Simulation summary

Within DFT-r2SCAN, amorphous indium silicon oxide (In:Si = 14:1 in atomic ratio) with interstitial hydrogen (charge -1, as a hydroxyl whose O is bonded to In at 2.19 Å, In at 2.25 Å, with the next O 2.21 Å from H) (remark: a learned potential made the glass; this method's wavenumbers just missed their lab check) is found to have a harmonic vibrational frequency of the O-H stretch of 3652 1/cm, an O–H bond distance of 0.969 Å and a Bader charge of H of 0.55 e.
amorphous indium magnesium oxide (In:Mg = 5:1 in atomic ratio) with interstitial hydrogen (charge -1, as a hydroxyl whose O is bonded to In at 2.21 Å, In at 2.29 Å, In at 2.50 Å, with the next O 2.2 Å from H) was studied in DFT-r2SCAN (remark: a learned potential made the glass; this method's wavenumbers just missed their lab check), where its harmonic vibrational frequency of the O-H stretch equals 3662 1/cm, its O–H bond distance equals 0.969 Å and its Bader charge of H equals 0.56 e.